PET-OMat-S (machine-learned potential) run on calcium titanium chromium oxide Ca2TiCrO6 (P4/mmm, #123) finished: lowest optical phonon at the zone centre (negative if imaginary) = -101.2 cm⁻¹
DFT-PBEsol run on yttrium palladium germanide YPd3Ge (P4mm, #99) finished: lowest optical phonon at the zone centre (negative if imaginary) = 61.98 cm⁻¹
PBE+D3(BJ) run on LiBiSCl2 (Cmcm) finished: lowest optical phonon at the zone centre (negative if imaginary) = 39.51 cm⁻¹
DFT-PBE run on potassium lanthanum titanium oxide KLaTi2O6 (P4/mmm, #123) finished: lowest optical phonon at the zone centre (negative if imaginary) = -112.6 cm⁻¹